Computed values

r²SCAN predicts that the (001) facet of tetragonal IrRh3Sb4Sr2 (P-4m2, tetragonal) (a half layer of Sr termination above Rh and, on the other side, a half layer of Sr termination above Sb) has an average surface energy of 1.04 J/m^2 and an average tensile surface stress (τ_11 + τ_22)/2 of 0.2 N/m.